First-principles data

harmonic transition-state theory on RPBE//rev-vdW-DF2 predicts that the reaction Al(EtCp)Cl* → AlCl* + (EtCp)* on Al/Ru-terminated RuAl(110) has a log10(k$_{rev}$/s⁻¹) at 300 °C, per site at unit coverages of 7.8.
ωB97X-D3(BJ) predicts that the product complex (PC) for the abstraction Nb(CH$_3$O)$_5$(g) + NH$_2$(g) → Nb(CH$_3$O)$_4$(HCHO)(g) + NH$_3$(g) (spin multiplicity 2) has a r_C–H (bond cleaved in the reaction) of 2.37 Å, a C–H Mayer BO (bond cleaved in the reaction) of 0.09, a r_N–H (bond formed during the reaction) of 1.02 Å and a nitrogen-hydrogen bond order from Mayer analysis for the bond that the reaction forms of 0.94.